When B at the Be position in wurtzite BeO (charge -1, B relaxed off the site, no free-carrier scattering, 1e20 defects/cm³, averaged over directions) is calculated with PBEsol (partly with r2SCAN force constants) + T-matrix and Boltzmann transport (remark: the same calculation in r2SCAN missed its lab check on dopants that give free carriers; the defect's scattering is probably a little low), the lattice thermal conductivity at 300 K (free paths limited by boundaries to 20 nm) is 39.6 W/(m K), the lattice thermal conductivity at 300 K (free paths limited by boundaries to 100 nm) is 75.7 W/(m K) and the lattice thermal conductivity at 300 K (free paths limited by boundaries to 1000 nm) is 112 W/(m K).

When a Ga atom (bonded to 4 O; 3.48 Å from the defect) at an O vacancy holding one H (charge -1; as H on metal; the missing O was bonded to 2 In and 2 Ga; nearest metals Ga at 1.8 Å, Ga at 2.3 Å, In at 2.5 Å, Zn at 3.4 Å and In at 3.5 Å) in a-InGaZnO4 (cooling rate 270 K/ps) is calculated with DFT-r2SCAN (remark: not checked against measurements; a learned potential made the glass; the structure isn't a minimum in HSE06; it may ionize in a larger cell; metals trap two of the electrons, and in HSE06 such forms are almost never as stable as charge +1; includes a lasting rearrangement of the glass; without the cell's charged background, about 0.2 eV higher per unit of positive charge; with the core hole its sign may differ), the initial-state Ga 1s binding-energy shift (relative to its element's mean in the defect-free film) is 0.35 eV and the initial-state Ga 1s binding-energy shift (relative to the same atom without the defect) is -0.28 eV.

When a free-standing 0.98 nm diameter [111] nanowire of cubic Ag (space group Fm-3m) (31 atoms per repeat) is calculated with PBEsol on rescaled r2SCAN geometries (remark: this method missed its lab check on elements' work functions), the work function is 4.17 eV.

We ran r2SCAN+rVV10 on the reaction SiH4(g) → SiH3* + H* (dissociative adsorption; SiH3 goes to the Al atom and H to the N atom) at two top atoms that surface each other across a trough (bare Al and bare N) on AlN(10-10) surface without adsorbates (1.23 nm² cell) and found that its zero-point correction to the activation barrier (from the adsorbed state) is -0.09 eV, its zero-point correction to the transition-state energy (relative to the separated reactants) is -0.04 eV, its zero-point correction to the adsorption energy before reaction is 0.05 eV and its zero-point correction to the reaction energy (from the separated reactants to the product) is 0.11 eV.

When Al–I bond scission on Al-terminated θ-CuAl2(001) (Al(N(CH3)2)2I* → Al(N(CH3)2)2* + I*) is calculated with RPBE//rev-vdW-DF2 (remark: this method puts whole depositions too far uphill), the reaction energy (each species adsorbed separately) is 0.22 eV.

When 3C-SiC (F-43m) with B on 6.25% of the Si sites (3.0×10²¹ cm⁻³) (periodic array of neutral dopants, at the undoped r2SCAN lattice, no spin-orbit coupling) is calculated with HSE06 on r2SCAN geometries (remark: this method missed its lab check), the theoretical change in the band gap on doping (between the host-like band edges) is -0.090 eV.

When gaseous Al(OAc)3 (name: tris(acetato)aluminium) is calculated with ωB97M-V without VV10//ωB97X-D3(BJ) (remark: not checked against measurements), the mean static electronic polarizability is 15.6 Å³.

When cobalt atom replacing tungsten next to a missing selenium atom in a free-standing 2H-WSe2 monolayer is calculated with DFT-HSE06 (remark: a hybrid suits the metal reservoir poorly; a lower bound, as the guest's own compounds aren't counted; not checked against measurements), the formation energy when neutral (W-rich, with Co from hcp Co) is 3.92 eV and the formation energy when neutral (Se-rich, with Co from hcp Co) is 2.95 eV.

When gaseous Mo(NtBu)2(NMe2)2 (name: bis(tert-butylimido)bis(dimethylamido)molybdenum) is calculated with ωB97X-D3(BJ), the Hirshfeld charge on the Mo atom is 0.76 e, the Hirshfeld charge on each tert-butylimido ligand is -0.23 e and the Hirshfeld charge on each dimethylamido ligand is -0.15 e.

We ran RPBE//rev-vdW-DF2 on the surface step N(CH3)2* + O* → CH3NCH2* + OH* on the (111) face of copper (remark: not checked against measurements) and found that its reaction energy (each species adsorbed separately) is -0.54 eV.

We ran rev-vdW-DF2 on dissociation of adsorbed Al(C2H5)2Br into Al(C2H5)2* and Br* on Al-terminated Al3Ta(110) and found that its Al-Br distance in the transition state (breaking bond) is 5.37 Å, its magnitude of the transition state's imaginary frequency (rigid slab) is 13 cm-1, its net Bader charge on the adsorbate in the transition state is -1.07 e and its zero-point correction to the forward barrier is -0.01 eV.

We ran r2SCAN on HSE06 geometries on a native Si interstitial in low quartz (SiO2) (charge +3, spin 1/2, about C1 symmetry, nucleus: O with 3 Si at 1.71 to 1.77 Å, 1.77 Å from the atom with the most spin) (remark: this charge is never the stable one; in a test radical the isotropic part was over 25% off the all-electron value) and found that its isotropic ¹⁷O hyperfine coupling a is -80.6 MHz and its axial ¹⁷O hyperfine coupling b (A∥ = a + 2b) is -10.3 MHz.

We ran DFT-r2SCAN on an O atom (bonded to 3 In and 1 Zn; 3.62 Å from the defect) at an O vacancy holding one H (charge +1; as H on metal; the missing O was bonded to 1 In, 1 Ga and 1 Zn; nearest metals Ga at 1.7 Å, Zn at 2.1 Å, In at 2.1 Å, In at 3.6 Å and In at 3.8 Å) in amorphous 2:1:1 indium-gallium-zinc oxide (remark: not checked against measurements; a learned potential made the glass; without the cell's charged background, about 0.2 eV higher per unit of positive charge; with the core hole its sign may differ) and found that its initial-state O 1s binding-energy shift (relative to its element's mean in the defect-free film) is 0.61 eV and its initial-state O 1s binding-energy shift (relative to the same atom without the defect) is 0.09 eV.

When wurtzite ZnO co-doped with Li (8.33% of cation sites) and In (8.33% of cation sites) (stress-free, one quasi-random Zn40Li4In4O48 cell, uniform polarization reversal through the layered hexagonal structure) is calculated with DFT-PBEsol (remark: the same calculation in r2SCAN+rVV10 missed its lab check; real films switch at far lower fields), the intrinsic coercive field from the path's steepest slope (forward) is 13.2 MV/cm and the intrinsic coercive field from the path's steepest slope (backward) is 11.9 MV/cm.

We ran HISS on H_i in a-In-Ga-Zn-O (In:Ga:Zn = 1:2:1) (171-atom sample no. 3) (remark: a learned potential made the glass; the activation energy is too high, to judge by measurements) and found that its long-range migration barrier from the deepest site (charge +1) is 1.47 eV.

When the electron-induced loss of a singly charged chlorine cation from gas-phase SnH2Cl leaving neutral SnH2 and 2 free electrons is calculated with PBE0-D3(BJ)//ωB97X-D3(BJ) (remark: not checked against measurements), the thermochemical threshold energy at 0 K is 15.90 eV.

When CO2* on tetragonal MoSi2(110) (Mo/Si termination) is calculated with detailed balance with unit sticking on r2SCAN+rVV10//rev-vdW-DF2 (remark: the same calculation in rev-vdW-DF2 missed its lab check on binding energies), the log10 of the desorption rate constant in s⁻¹ (200 °C) is 5.0, the log10 of the desorption rate constant in s⁻¹ (300 °C) is 7.0 and the log10 of the desorption rate constant in s⁻¹ (400 °C) is 8.4.

When an isolated Li⁰–In⁰ atom pair (lowest electronic state found, relative to the separate atoms) is calculated with scalar-relativistic ωB97M-V (remark: not checked against measurements), the interaction energy (1.4 Å apart) is 7.315 eV, the interaction energy (1.5 Å apart) is 5.128 eV, the interaction energy (1.6 Å apart) is 3.566 eV, the interaction energy (1.8 Å apart) is 1.631 eV, the interaction energy (2 Å apart) is 0.592 eV and the interaction energy (2.2 Å apart) is -0.148 eV.

We ran DFT-HSE06 on a C interstitial paired with a H interstitial in diamond cubic Si (space group Fd-3m) (charge 0, spin 1/2, about C1 symmetry, nucleus: Si with 1 C at 1.84 Å and 2 Si at 2.28 Å, with the most spin) (remark: the isotropic part lacks core polarization) and found that its isotropic ²⁹Si hyperfine coupling a is -166 MHz and its axial ²⁹Si hyperfine coupling b (A∥ = a + 2b) is -48.1 MHz.

When the gas-phase DEA reaction SiHBr2 + e⁻ → SiHBr⁻ + Br is calculated with PBE0-D3(BJ)//ωB97X-D3(BJ) (remark: not checked against measurements), the thermochemical threshold energy at 0 K is 1.43 eV.

When tetragonal P42/nmc Hf0.5Zr0.5O2 with Ti substituting 6.25% of the cations (clamped to the polar phase's (111) plane at +1% biaxial strain, in its own lowest orientation, one quasi-random Hf15Zr15Ti2O64 cell) is calculated with DFT (LDA) (remark: the same calculation in r2SCAN+rVV10 missed its lab check), the energy relative to the polar Pca21 film is 29.8 meV per formula unit.

When the gas-phase ion-pair formation e⁻ + Rh(cod) → Rh⁻ + cod⁺ + e⁻ (cod: 1,5-cyclooctadiene) is calculated with B2GP-PLYP-D3(BJ)//ωB97X-D3(BJ) (remark: not checked against measurements; an atom's spin-orbit lowering may be too small), the thermochemical threshold energy at 0 K is 10.67 eV.

When Cd at the Zr position in ferroelectric orthorhombic ZrO2 is calculated with r2SCAN with HSE06 band edges (remark: a charge may not be stable), the zero phonon line (electron capture at charge -1) is 4.39 eV, the relaxation energy (electron capture at charge -1) is 0.57 eV, the mean phonon energy (electron capture at charge -1) is 61 meV, the lower bound on the Huang Rhys factor (electron capture at charge -1) is 9.3, the classical barrier to nonradiative capture (electron capture at charge -1) is 6.43 eV and the emission width at 300 K (electron capture at charge -1) is 0.48 eV.

We ran harmonic transition-state theory on r2SCAN+rVV10//rev-vdW-DF2 on Mo(PF3)2(a) → Mo(PF3)(a) + PF3(a) on the molybdenum (110) surface (remark: the same calculation in rev-vdW-DF2 missed its lab check on barriers; only an estimate, as no saddle converged) and found that its log10 of the forward rate constant in s⁻¹ (200 °C) is 7.5, its log10 of the forward rate constant in s⁻¹ (300 °C) is 8.3, its log10 of the forward rate constant in s⁻¹ (400 °C) is 8.9 and its log10 of the backward rate constant in s⁻¹ (300 °C, per site at unit coverages) is 12.1.

We ran HSE06//r2SCAN+rVV10 on the reaction H(surface) + 1/2 F2(g) → F(surface) + 1/2 H2(g) on 4H-SiC(0001), with one H on each top Si atom, after replacing 12.2 H per nm² by F (0.98 nm² cell) (remark: r2SCAN+rVV10 missed its lab check on metals; a rebuilt layer, which a real surface needn't reach; on the hexagonally stacked one of this polytype's two terraces) and found that its mean reaction energy (from zero up to this coverage) is -4.02 eV.

We ran HSE06 (relaxed in HSE06) on oxygen vacancy (V_O) in amorphous indium gallium oxide with In:Ga = 1:1 (180-atom sample no. 7, Fermi level at the conduction band minimum, against ½O2) (remark: a learned potential made the glass; not checked against measurements; corrected for the glass's own relaxation) and found that its formation energy at the most stable site (charge +2) is 2.03 eV.

When the gas-phase ion-pair formation e⁻ + CrS2 → CrS⁺ + S⁻ + e⁻ is calculated with B2GP-PLYP-D3(BJ)//ωB97X-D3(BJ) (remark: not checked against measurements; an electronic state is unsure), the thermochemical threshold energy at 0 K is 8.30 eV.

We ran r2SCAN+rVV10 on hydroxylated bixbyite In2O3(111) with a bridging OH coverage of 3.4 per nm², in which 3.4 OH per nm² have been replaced by Br (1.78 nm² cell) and found that its highest occupied level of the slab's upper half (relative to vacuum) is -7.37 eV and its lowest unoccupied level of the slab's upper half (relative to vacuum) is -5.46 eV.

We ran r2SCAN+rVV10 on tetragonal P42/nmc Hf0.5Zr0.5O2 with Ba substituting 3.12% of the cation sites and charge-compensating vacancies on 1.56% of the O sites (clamped to the polar phase's (001) plane at 0% biaxial strain, in its own lowest orientation, one quasi-random Zr16Hf15BaO63 cell) (remark: not checked against measurements; the tetragonal cell is distorted, and is tetragonal only on average) and found that its mean optical permittivity is 4.87.

We ran rev-vdW-DF2 on the reaction Me-amd* → CH3NC(CH3)NCH2* + H* on Ru/Si-terminated CsCl-type RuSi(110) (Me-amd: N,N'-dimethylacetamidinate) (remark: this method missed its lab check) and found that its activation barrier from the adsorbed reactant is 1.06 eV.

We ran RPBE//r2SCAN+rVV10 on the reaction 1/2 Cl2(g) → Cl(surface) on Ir(111), with a quarter layer of O in fcc hollows (2×2), after adsorbing 3.9 Cl per nm² (1.02 nm² cell) (remark: r2SCAN+rVV10 missed its lab check) and found that its mean reaction energy (from zero up to this coverage) is -1.03 eV.

We ran DFT-r2SCAN on gallium-doped wurtzite Al0.67Sc0.33N (8.33% of cation sites) ((0001) film at -3% biaxial strain, one quasi-random Al28Sc16Ga4N48 cell, single domain) (remark: not checked against measurements) and found that its elastic constant C11 is 335 GPa, its elastic constant C12 is 168 GPa, its elastic constant C13 is 136 GPa, its elastic constant C33 is 298 GPa and its elastic constant C44 is 76 GPa.